Calculations on Ta7W (space group #229) with PET-OMAD-S (machine-learned potential) yield a ΔH_mix from the Im-3m end members W and Ta of -3.052 meV atom⁻¹, a Voigt-Reuss-Hill Poisson ratio ν_VRH of 0.437, an isotropic aggregate VP of 3.561 km/s, a polycrystalline shear wave velocity of 1.194 km/s and a Debye temperature from elastic constants of 156.2 K.